Computed values

Compound & Case & Functional & Length of its F-Ta bond to the surface (before the kick) [Å] & Bader charge of the kicked F (before the kick) [e] & Mean Bader charge of the Ta bonded to it (before the kick) [e] \\
\hline
initially bare cubic TaN(100), then modified (N replaced by 3 F: 2.6 per nm²) & recoil ejection of F from the surface, kick along the outward normal to the F atom, which has 1 F-Ta bond to the surface and is outermost, 0.77 nm² cell at 0 K & r2SCAN meta-GGA & 1.91 & -0.67 & 2.21 \\